Simulation summary

GGA-PBEsol predicts that PbRhF₆ [R3̄] has a lowest zone-center optical phonon frequency (negative if imaginary) of 91.65 1/cm.
r2SCAN meta-GGA gives InGa₄P₃Sb₂ [R3m] an average volume per atom of 25 Å3/atom.